| crystal | symmetry | system | functional | result |
|---|---|---|---|---|
| ordered In₀.₄Al₀.₆N | C2, no. 5 | (100) facet, 3.6 Å film | r2SCAN+D3(BJ) | E_surf 2.4 J/m^2 |
| kesterite Cu₂ZnSnSe₄ | I4̄, no. 82 | Al-for-Cu substitution (site 1 of 2), 1 in 8 | PET-OMAD-S+D3(BJ) (machine-learned potential) | energy of substitution -0.2 eV |